Computed values

| Formula | Space group | System | Theory | Result |
|---|---|---|---|---|
| V2CoGa | Immm | +1.12% shear strain between [001] and [010] | DFT-r2SCAN | mean distance to the nearest neighbour 2.474 Å; shortest distance from Ga to its first shell of neighbours 2.472 Å; longest distance from Ga to its first shell of neighbours 3.004 Å |
| Rb3TaTe4 | I-43m | - | AM05 | hole mass (harmonic mean over directions) 0.855 m_e |